DFT results

low-density amorphous structure of InGaZnO4 at 5.24 grams per cubic centimetre, Zn atom (bonded to 4 O; 3.07 Å from the defect) at interstitial H (charge -1; as H on metal; nearest metals Zn at 1.6 Å, Zn at 1.7 Å, Ga at 2.7 Å, Zn at 3.1 Å and In at 3.1 Å) by r2SCAN (remark: not checked against measurements; a learned potential made the glass; usually not the lowest form at this charge; without the cell's charged background, about 0.2 eV higher per unit of positive charge; with the core hole its sign may differ) => initial-state Zn 1s binding-energy shift (relative to its element's mean in the defect-free film) -0.05 eV, initial-state Zn 1s binding-energy shift (relative to the same atom without the defect) 0.08 eV